Computed values

RPBE//rev-vdW-DF2 gives the reaction Pt(acac)2* + O* → Pt(CH3C(O)CHC(CH2)O)(acac)* + OH* on Pt(111) (acac: acetylacetonate) (remark: the barrier may be too low, as DFT didn't follow the whole path) an activation barrier from the separately adsorbed reactants of 0.92 eV.